Calculated properties

Crystal, Symmetry, Functional, Density of states within about 0.4 eV of the Fermi energy [states/eV per atom]
La3Pt4Zn4, #12, DFT (r2SCAN), 0.496